Computed values

rev-vdW-DF2 run on adlayer of chd on Al/Ru-terminated RuAl(110), 1.77 nm² cell, chd: 1,3-cyclohexadiene finished: WF at 2.3 per nm² = 3.73 eV, mean Bader charge per adsorbate at 2.3 per nm² = -0.52 e, WF at 3.4 per nm² = 3.55 eV, mean Bader charge per adsorbate at 3.4 per nm² = -0.55 e, WF at 3.9 per nm² = 3.49 eV, mean Bader charge per adsorbate at 3.9 per nm² = -0.53 e
rev-vdW-DF2//r2SCAN+rVV10 run on Cl-covered Rh(111) at a coverage of 12.1 Cl atoms/nm², starting from the clean surface, periodic surface cell, 0.75 nm² in area (remark: a rebuilt layer, which a real surface needn't reach; r2SCAN+rVV10 missed its lab check on level shifts; r2SCAN+rVV10's magnetism here may be an artefact) finished: vacuum level relative to the Fermi level = 6.96 eV, Φ(modified) − Φ(unmodified) = 1.51 eV